Calculated properties

formula & symmetry & theory & result \\
\hline
silver molybdenum sulfide AgMo6S8 & R-3 & DFT (PBEsol) & logarithmically averaged phonon energy ħω_log 17.5 meV; clean-limit London penetration depth 153 nm; clean-limit coherence length 23 nm; superconducting gap anisotropy on the Fermi surface 23 %; electron–phonon coupling constant times mean square phonon energy 417 meV² \\
Li-Ba-Sr-Pt compound LiBaSrPt3 & R3m & DFT (PBEsol) & logarithmically averaged phonon energy ħω_log 9.8 meV; clean-limit London penetration depth 60 nm; clean-limit coherence length 1346 nm; electron–phonon coupling constant times mean square phonon energy 80 meV² \\
thorium silicide Th3Si2 & P4/mbm & DFT (PBEsol) & logarithmically averaged phonon energy ħω_log 11.3 meV; clean-limit London penetration depth 73 nm; clean-limit coherence length 829 nm; electron–phonon coupling constant times mean square phonon energy 103 meV² \\
Ti-Ag-Al compound Ti2AgAl & I4/mmm & DFT (PBEsol) & logarithmically averaged phonon energy ħω_log 17.6 meV; clean-limit London penetration depth 50 nm; clean-limit coherence length 114 nm; superconducting gap anisotropy on the Fermi surface 57 %; electron–phonon coupling constant times mean square phonon energy 264 meV² \\
HfTi3Al2 & P-6m2 & DFT (PBEsol) & logarithmically averaged phonon energy ħω_log 18.6 meV; clean-limit London penetration depth 72 nm; clean-limit coherence length 230 nm; superconducting gap anisotropy on the Fermi surface 59 %; electron–phonon coupling constant times mean square phonon energy 224 meV² \\
Rh-Cu compound RhCu2 & P-3m1 & DFT (PBEsol) & logarithmically averaged phonon energy ħω_log 17.4 meV; electron–phonon coupling constant times mean square phonon energy 100 meV² \\